Calculated properties

At the learned potential, on a structure that it relaxed and DFT didn't level, the (2-1-11) surface of VNiPt7 (P312) shows a machine-learning force field (MLFF) adsorption energy ΔE$_{ads}$ of H at a geometry relaxed only with the MLFF of -0.50 eV, an E$_{ads}$ of OH (MLIP energy and geometry, no DFT relaxation) of -0.44 eV and a MLIP-predicted ΔE_H* − ΔE_OH* on a structure relaxed with the MLIP only of -0.06 eV.

According to r²SCAN+rVV10, Ac1 I1 Pb1 (P-3m1) has a cell volume per atom of 41.5 Å3/atom.